Simulation summary

Calculations on gaseous SiCl2(OH)2⁻ (doublet, anion of: dichlorodihydroxysilane) with ωB97X-D3(BJ) yield a O-Si-O angle of 113 degrees.